{"compound": "monoclinic CaMg₆Cu₆", "space_group": "C2/m", "system": "substitutional Fe on the Cu site (site 2 of 2), 1 out of 12", "method": "PBEsol", "density of electronic states g(E) within roughly 0.4 eV on either side of the Fermi level [states/eV per atom]": 0.476, "near-EF spin polarization [%]": -11.13, "M_tot per cell [μB]": 2.163, "largest local spin magnetic moment μ_spin [μB]": 2.376}
{"compound": "hexagonal ScAg₃Al₂", "space_group": "P6₃/mmc", "system": "neutral C interstitial, simulation box of 36 atoms", "method": "PBEsol", "density of electronic states g(E) within roughly 0.4 eV on either side of the Fermi level [states/eV per atom]": 0.378}
{"compound": "rhombohedral Y₈As₃Te₄Se", "space_group": "R3̄m", "method": "LDA", "density of electronic states g(E) within roughly 0.4 eV on either side of the Fermi level [states/eV per atom]": 0.398}
{"compound": "tetragonal NiCuSn₄", "space_group": "P4/mmm", "system": "substitutional Cd on the Sn site, 1 out of 16", "method": "r2SCAN+SOC", "density of electronic states g(E) within roughly 0.4 eV on either side of the Fermi level [states/eV per atom]": 0.371}
{"compound": "monoclinic ordered Zr₀.₅Hf₀.₅S₁.₅Te₀.₅", "space_group": "Cm", "method": "TM", "density of electronic states g(E) within roughly 0.4 eV on either side of the Fermi level [states/eV per atom]": 0.187}
{"compound": "Ti3Ta3Ge4", "space_group": "C2", "system": "Si substituting for Ge (site 2 of 3), 1 in 12", "method": "BLYP", "density of electronic states g(E) within roughly 0.4 eV on either side of the Fermi level [states/eV per atom]": 0.418}
{"compound": "hexagonal MoVSe₄", "space_group": "P6̄m2", "system": "neutral antisite vanadium on the Mo sublattice, simulation box of 24 atoms", "method": "rVV10", "density of electronic states g(E) within roughly 0.4 eV on either side of the Fermi level [states/eV per atom]": 0.422, "near-EF spin polarization [%]": -13.85, "M_tot per cell [μB]": 3.731, "largest local spin magnetic moment μ_spin [μB]": 0.893}
{"compound": "tetragonal CrPt₆Au", "space_group": "P4/mmm", "method": "PBEsol", "density of electronic states g(E) within roughly 0.4 eV on either side of the Fermi level [states/eV per atom]": 1.095, "near-EF spin polarization [%]": 31.38, "largest local spin magnetic moment μ_spin [μB]": 2.172}
{"compound": "Ru11Rh3", "space_group": "P3m1", "method": "HISS", "density of electronic states g(E) within roughly 0.4 eV on either side of the Fermi level [states/eV per atom]": 0.660}
{"compound": "Mg3Y4Ir", "space_group": "P4/mmm", "system": "neutral Ir vacancy, 32-atom cell", "method": "r2SCAN+SOC", "density of electronic states g(E) within roughly 0.4 eV on either side of the Fermi level [states/eV per atom]": 0.834}
{"compound": "orthorhombic Mo₂C", "space_group": "Pbcn", "system": "substitutional O on the C site, 1 out of 8", "method": "AM05", "density of electronic states g(E) within roughly 0.4 eV on either side of the Fermi level [states/eV per atom]": 0.613}
{"compound": "tetragonal Ta₃B₂", "space_group": "P4/mbm", "system": "substitutional Fe on the Ta site (12-fold site), 1 out of 18", "method": "HSE06", "density of electronic states g(E) within roughly 0.4 eV on either side of the Fermi level [states/eV per atom]": 0.224, "near-EF spin polarization [%]": 1.45, "M_tot per cell [μB]": 2.458, "largest local spin magnetic moment μ_spin [μB]": 2.959}
{"compound": "Fe3CoPd2Ni6", "space_group": "Pm", "system": "Ga substituting for Fe (next to 9 Ni and 3 Pd), 1 in 6", "method": "HSE06", "density of electronic states g(E) within roughly 0.4 eV on either side of the Fermi level [states/eV per atom]": 0.228, "near-EF spin polarization [%]": -16.49, "M_tot per cell [μB]": 31.89, "largest local spin magnetic moment μ_spin [μB]": 3.585}
{"compound": "tetragonal AgAl₇", "space_group": "P4/mmm", "system": "neutral vacancy on the Ag sublattice, simulation box of 32 atoms", "method": "r2SCAN-L", "remark": "doubtful", "density of electronic states g(E) within roughly 0.4 eV on either side of the Fermi level [states/eV per atom]": 0.372}
{"compound": "tetragonal ordered TiRhNiGa₀.₅Al₀.₅", "space_group": "P4̄m2", "system": "neutral vacancy on the Ga sublattice, simulation box of 32 atoms", "method": "r2SCAN+SOC", "density of electronic states g(E) within roughly 0.4 eV on either side of the Fermi level [states/eV per atom]": 0.759}
{"compound": "cubic ordered MnCo₂Si₀.₇₅Ge₀.₂₅", "space_group": "Pm3̄m", "method": "PBEsol", "density of electronic states g(E) within roughly 0.4 eV on either side of the Fermi level [states/eV per atom]": 0.391, "near-EF spin polarization [%]": 58.00, "largest local spin magnetic moment μ_spin [μB]": 2.991, "magnetocrystalline anisotropy energy (MAE, easy axis positive) [meV/atom]": 0.000, "magnetocrystalline anisotropy constant K (K > 0 for an easy axis) [MJ/m³]": 0.000, "orbital contribution to the magnetic moment of the most magnetic element [μB]": 0.013}
{"compound": "cubic Ti₇Al", "space_group": "Fm3̄m", "method": "TM", "density of electronic states g(E) within roughly 0.4 eV on either side of the Fermi level [states/eV per atom]": 1.461}
{"compound": "trigonal Cr₂Nb₂C₃Si", "space_group": "P3m1", "method": "LDA", "density of electronic states g(E) within roughly 0.4 eV on either side of the Fermi level [states/eV per atom]": 0.765, "near-EF spin polarization [%]": 25.99, "largest local spin magnetic moment μ_spin [μB]": 1.512}
{"compound": "L12 TaRh₃", "system": "substitutional Pb on the Rh site, 1 out of 24", "method": "r2SCAN+rVV10", "density of electronic states g(E) within roughly 0.4 eV on either side of the Fermi level [states/eV per atom]": 0.525}
{"compound": "orthorhombic ordered Ta₀.₇₅Nb₀.₂₅W", "space_group": "Pmmm", "method": "HLE17", "density of electronic states g(E) within roughly 0.4 eV on either side of the Fermi level [states/eV per atom]": 0.749}
{"compound": "Sc6SnSe5", "space_group": "C2/m", "method": "HSE06", "density of electronic states g(E) within roughly 0.4 eV on either side of the Fermi level [states/eV per atom]": 0.441}
{"compound": "rhombohedral HfTaC₂", "space_group": "R3̄m", "system": "substitutional Zr on the Hf site, 1 out of 7", "method": "PBEsol", "density of electronic states g(E) within roughly 0.4 eV on either side of the Fermi level [states/eV per atom]": 0.268}
{"compound": "tetragonal Y₃Al₂", "space_group": "P4/mbm", "system": "neutral antisite Al on the Y sublattice (6-fold site), simulation box of 30 atoms", "method": "r2SCAN+D3(BJ)-ATM", "density of electronic states g(E) within roughly 0.4 eV on either side of the Fermi level [states/eV per atom]": 0.972}
{"compound": "TiCu5", "space_group": "F-43m", "method": "WC", "density of electronic states g(E) within roughly 0.4 eV on either side of the Fermi level [states/eV per atom]": 0.593}